Simulation summary

We ran revTPSS on trigonal La$_2$BaSe$_3$ in No. 164 and found that its electronic density of states near the Fermi level (within about 0.2 eV) is 0.457 states/eV per atom. We ran rMS-RPBEl on orthorhombic CoIrRuNb in No. 47 (-1.6% biaxial strain in the (001) plane) and found that its electronic density of states near the Fermi level (within about 0.2 eV) is 0.776 states/eV per atom, its mean Fermi velocity ⟨v$_F$⟩ is 4.160 10⁵ m/s, its ΔE vs. the undeformed cell is 11.65 meV atom⁻¹ and its average in-plane stress (σ$_{xx}$ + σ$_{yy}$)/2 (tensile > 0) is -8.346 GPa. We ran HSE06 hybrid DFT on monoclinic Ga$_3$AlLa$_4$ in No. 8 and found that its electronic density of states near the Fermi level (within about 0.2 eV) is 0.612 states/eV per atom. When tetragonal Ta$_3$Ti in No. 123 is calculated with HSE06 hybrid DFT, the electronic density of states near the Fermi level (within about 0.2 eV) is 1.279 states/eV per atom and the mean Fermi velocity ⟨v$_F$⟩ is 4.816 10⁵ m/s. We ran MS-PBEl on orthorhombic TiWC$_2$ in No. 38 and found that its electronic density of states near the Fermi level (within about 0.2 eV) is 0.435 states/eV per atom. When trigonal Sn$_2$Sc$_6$C in No. 164 is calculated with r2SCAN+rVV10, the electronic density of states near the Fermi level (within about 0.2 eV) is 1.197 states/eV per atom. We ran DFT-LDA on hexagonal InTa$_4$GeN$_2$ in No. 187 (on the lattice of V4InGeN2) and found that its electronic density of states near the Fermi level (within about 0.2 eV) is 0.377 states/eV per atom. We ran DFT-LDA on TiPdCu2 in Pmmn (on the lattice of TiPdAu2) and found that its electronic density of states near the Fermi level (within about 0.2 eV) is 0.736 states/eV per atom. When orthorhombic Al$_2$GaIr in No. 63 is calculated with r2SCAN+rVV10, the electronic density of states near the Fermi level (within about 0.2 eV) is 0.234 states/eV per atom. We ran WC on orthorhombic AuPdLaCa in No. 38 and found that its electronic density of states near the Fermi level (within about 0.2 eV) is 0.665 states/eV per atom and its mean Fermi velocity ⟨v$_F$⟩ is 4.268 10⁵ m/s. When LaScCu2 in Fm-3m is calculated with r2SCAN meta-GGA, the electronic density of states near the Fermi level (within about 0.2 eV) is 0.758 states/eV per atom, the polarization-averaged intraband plasma energy is 4.649 eV and the ⟨ρλ⟩ (orientational average) is 11.34 10⁻¹⁶ Ω m². When Ca2PdSi in Amm2 is calculated with rev-vdW-DF2, the electronic density of states near the Fermi level (within about 0.2 eV) is 0.618 states/eV per atom and the mean Fermi velocity ⟨v$_F$⟩ is 4.124 10⁵ m/s. We ran HSE06+D3(BJ) on trigonal PtTiS$_2$Se$_2$ in No. 164 (at 1.5 GPa) and found that its electronic density of states near the Fermi level (within about 0.2 eV) is 0.094 states/eV per atom. We ran HSE06 hybrid DFT on CsCl-type nickel monoaluminide (+6.75% shear strain between [001] and [110]) and found that its electronic density of states near the Fermi level (within about 0.2 eV) is 0.298 states/eV per atom, its mean Fermi velocity ⟨v$_F$⟩ is 9.780 10⁵ m/s, its ΔE vs. the undeformed cell is 20.62 meV atom⁻¹ and its shearing stress is 8.260 GPa. We ran HSE06 hybrid DFT on orthorhombic AuPdRhLa in No. 47 and found that its electronic density of states near the Fermi level (within about 0.2 eV) is 0.247 states/eV per atom and its mean Fermi velocity ⟨v$_F$⟩ is 7.473 10⁵ m/s. When rhombohedral AgGaTe$_2$ (silver gallium telluride) in No. 160 (on the lattice of AgInTe2) is calculated with vdW-DF-cx, the electronic density of states near the Fermi level (within about 0.2 eV) is 0.287 states/eV per atom and the mean Fermi velocity ⟨v$_F$⟩ is 3.277 10⁵ m/s. We ran SCAN on cubic AlNiPtTi in No. 216 and found that its electronic density of states near the Fermi level (within about 0.2 eV) is 0.758 states/eV per atom and its mean Fermi velocity ⟨v$_F$⟩ is 3.218 10⁵ m/s. When cubic Y$_4$NO$_3$ in No. 221 is calculated with TPSS, the electronic density of states near the Fermi level (within about 0.2 eV) is 0.283 states/eV per atom. We ran r2SCAN-L on tetragonal NiRuZrSi$_2$ in No. 119 and found that its electronic density of states near the Fermi level (within about 0.2 eV) is 0.481 states/eV per atom. We ran r2SCAN meta-GGA on tetragonal Ga$_2$ZrGe in No. 123 and found that its electronic density of states near the Fermi level (within about 0.2 eV) is 0.403 states/eV per atom, its polarization-averaged intraband plasma energy is 7.286 eV, its basal-plane Drude plasma energy ħω_p is 7.605 eV, its intraband plasma frequency ω$_p$ (E ∥ c) is 6.602 eV, its ⟨ρλ⟩ (orientational average) is 9.210 10⁻¹⁶ Ω m² and its product of resistivity and electron mean free path in the ab plane is 8.602 10⁻¹⁶ Ω m². When Ba2MnZn2P2O2 in I4/mmm is calculated with r2SCAN meta-GGA, the electronic density of states near the Fermi level (within about 0.2 eV) is 0.061 states/eV per atom, the spin polarization around the Fermi energy is 35.56 % and the highest spin moment of any atom is 4.132 Bohr magnetons. We ran HSE12s on tetragonal Ni$_2$ZrSi$_2$ in No. 139 (-2.25% biaxial strain in the (110) plane) and found that its electronic density of states near the Fermi level (within about 0.2 eV) is 0.329 states/eV per atom, its ΔE vs. the undeformed cell is 14.29 meV atom⁻¹ and its average in-plane stress (σ$_{xx}$ + σ$_{yy}$)/2 (tensile > 0) is -7.770 GPa. When HfPd6Zn in P4/mmm is calculated with r2SCAN+SOC, the electronic density of states near the Fermi level (within about 0.2 eV) is 0.725 states/eV per atom. We ran DFT (PBEsol) on hexagonal SnCdBa in No. 186 and found that its electronic density of states near the Fermi level (within about 0.2 eV) is 0.071 states/eV per atom, its Hill shear modulus is 23.54 GPa, its VRH-averaged elastic modulus E is 57.85 GPa, its C11 is 81.30 GPa, its C12 is 29.51 GPa and its C13 is 26.78 GPa.